Calculated properties

* GaPt₃Fe(100) (C2/c), d_slab = 8.7 Å: DFT-PBEsol magnetic moment 0.72 μB/atom
* Pt₂Sn₂S₇Te (Cm), Te(Sn) (q = 0) (next to 5 S and 1 Te), relative to the pure elements, supercell of 24 atoms: MS2 (remark: doubtful: it includes the strain energy of another functional's geometry) formation energy E_f 1.96 eV
* MgAg3Ga3, (10-11) film, about 13 Å thick (on the ordered crystal's own axes), with Zn for the outermost Ag: DFT-PBEsol (remark: doubtful) D(E) averaged from about 0.2 eV below to about 0.2 eV above E_F 0.351 states/eV per atom
* Ti₂As (Pnma), Sn(As), 1/8 substitution: DFT-r2SCAN cell length a 6.670 Å, b-axis lattice constant 3.555 Å, unit-cell edge length c 8.261 Å, average of the 9 shortest interatomic distances from the doping site 2.762 Å, per-atom volume change ΔV/V_0 2.455 %
* Pu₄AsP₃ (Pm3̄m): DFT-PBEsol D(E) averaged from about 0.4 eV below to about 0.4 eV above E_F 2.914 states/eV per atom, spin polarization near E_F 95.06 %, G_VRH 55.16 GPa, Young's modulus (Voigt–Reuss–Hill average) 136.9 GPa, highest Gamma-point phonon wavenumber of the calculated cell 237.7 cm⁻¹, largest local magnetic moment (spin contribution) 4.558 μB
* SrSbS₂I(110) (P2₁/m), d_slab = 8.4 Å: DFT-HSE06 (remark: doubtful: the cells may differ in a second way, such as a distortion that only some of them made, so their differences needn't come from the stated change) computed lowest direct bandgap 3.036 eV
* Rh₃Nb (Pm3̄m), Pd(Nb), dopant: Pd, 25%: DFT-r2SCAN cell length a 3.860 Å, average of the 12 shortest interatomic distances from the doping site 2.738 Å, per-atom volume change ΔV/V_0 -0.489 %
* WNb, thin film exposing the (111) face, thickness ≈ 7 Å, V substituted for the outermost Nb: DFT-r2SCAN magnetic moment 0.70 μB/atom
* In₄CuNi(101) (P4/mmm), d_slab = 7.1 Å: PET-OMat-S (machine-learned potential) E_surf 0.66 J/m²
* LaCa₄Se₅, thin film exposing the (001) face, thickness ≈ 15 Å, indexed as {100} in the underlying cubic cell, Sr substituted for the outermost Ca: PBEsol+D3(BJ) E_vac − E_F 2.33 eV
* α-YC₂, Lu(Y), 1/8 substitution: DFT-PBEsol substitution energy E_sub 0.18 eV
* SnAg₄(110) (I4/m), d_slab = 9.2 Å: DFT-PBEsol E_vac − E_F 4.08 eV